{"compound": "spinel MgGa2O4", "space_group": "Fd-3m", "system": "+2% biaxial strain in the (001) plane, other dimensions held", "method": "PET-OMAD-S (machine-learned potential)", "energy difference ΔE with respect to the unstrained lattice [meV atom⁻¹]": 9.044, "⟨σ_∥⟩ (tension positive) [GPa]": 6.641}